DFT results

compound  symmetry  case  theory  remark  result  experiment
ZrNb2Mo  P4/mmm, tetragonal  -  HSE06  -  bulk modulus B0 159 GPa  -
Li3Sn  Fm-3m, cubic  P = 3 GPa  r²SCAN  -  cell volume per atom 16.3 Å^3/atom  -
SOCl2  P21/m, monoclinic  -  SevenNet-l3i5+D3(BJ) (machine-learned potential)  without LO-TO splitting  highest phonon wavenumber at q = 0 (without LO–TO splitting) 1176 cm^-1  -
Ca2InSbO6  C2/m, monoclinic  -  LDA  -  conduction-band effective mass 0.38 m0  -
CdGdPtGe2  I-4m2, tetragonal  -  r²SCAN  -  second-order elastic constant C13 83.38 GPa; second-order elastic constant C33 170.4 GPa; second-order elastic constant C44 49.17 GPa; largest single-site spin moment (m_max) 7.126 μ_B; ν (Hill average) 0.322; vL (polycrystal) 3.985 km s⁻¹  -
NbCo4Al  F-43m  +1.5% uniaxial strain along [001], other dimensions held  PBEsol  without LO-TO splitting  highest phonon wavenumber at q = 0 (without LO–TO splitting) 396 cm^-1  -
La2Ag2O5  C2/m, monoclinic  -  LDA  -  N(E) within ~0.2 eV of EF 0.282 states/eV per atom  -
PtAgIn6  P-6m2  -  PET-OMAD-S (machine-learned potential)  without LO-TO splitting  highest phonon wavenumber at q = 0 (without LO–TO splitting) 152 cm^-1  -
WGeSi  C2/c, monoclinic  -  optB88-vdW  -  ΔHf 0.14 eV per atom  -
Be2Zn3Se3Te2  R3m, rhombohedral  -  HSE06  -  wavenumber of the lowest-lying optical phonon at the Brillouin zone centre (negative if imaginary) 38.46 cm^-1  -
GaAlPSb  Pmm2, orthorhombic  -  HSE06  doubtful: it includes the strain energy of another functional's geometry  ΔHf -0.36 eV per atom  -
LiAl2NbO6  R3, rhombohedral  -  LDA  doubtful: it includes the strain energy of another functional's geometry  ΔHf -3.14 eV per atom  -
ScPtCoIn  F-43m  -  rSCAN  -  N(E) within ~0.2 eV of EF 0.314 states/eV per atom; mean Fermi speed 6.075 10⁵ m/s; spin polarisation near the Fermi level 35.68 %; largest single-site spin moment (m_max) 1.497 μ_B  -
B2 CoGa  Pm-3m, cubic  -  PBEsol  -  ΔHf -0.32 eV per atom  formation enthalpy -71 kJ/mol (B2)
Ta5Nb3Pt4  I4mm, tetragonal  -  HSE06  -  cell volume per atom 17.1 Å^3/atom  -
CaTlSbBr6  P312  -  r2SCAN+SOC  -  directional harmonic mean hole mass ⟨1/mh*⟩⁻¹ 1.713 m0  -